We ran r2SCAN + T-matrix and Boltzmann transport on an Ag atom occupying a Si lattice site (Ag_{Si}) in beta-carborundum (charge state 0, 3 unpaired spins) (remark: this method missed its lab check; leaves out scattering by the defect's spin or reorientation; may not be converged in the phonon mesh) and found that its critical defect concentration for a 10% drop in κL at 300 K is 2.3e+18 cm^-3 and its critical defect concentration for a 50% drop in κL at 300 K is 5.8e+19 cm^-3.
We ran r2SCAN + T-matrix and Boltzmann transport on indium vacancies in ZnInGaO4 (IGZO) in R3m (orientationally averaged, ordered configuration, -3 charge state, without scattering by free carriers) (remark: this method missed its lab check on dopants that give free carriers; the defect's scattering is probably a little low; the real, disordered material conducts heat much less well; a lower structure may have been missed; this charge state may not be the stable one) and found that its critical defect concentration for a 10% drop in κL at 300 K is 1.8e+19 cm^-3 and its critical defect concentration for a 50% drop in κL at 300 K is 2.6e+20 cm^-3.